First-principles data

With optB88-vdW, we obtain for a (010)-oriented orthorhombic WTiO₄ surface (space group Cmmm) (10.3 Å thick film) a density of states within about 0.2 eV of the Fermi level of 0.739 states/eV per atom.

With DFT (LDA), we obtain for a (010)-oriented orthorhombic HfNbO₄ surface (space group Pmmn) (5.4 Å thick film) a density of states within about 0.2 eV of the Fermi level of 0.338 states/eV per atom.

Calculations on a (001)-oriented orthorhombic NiAl₂ surface (space group Immm) (12.0 Å thick film) with DFT-PBE yield a density of states within about 0.2 eV of the Fermi level of 0.518 states/eV per atom.

Calculations on a (001)-oriented orthorhombic PtSi surface (11.8 Å thick film) with DFT-PBEsol yield a density of states within about 0.2 eV of the Fermi level of 0.275 states/eV per atom.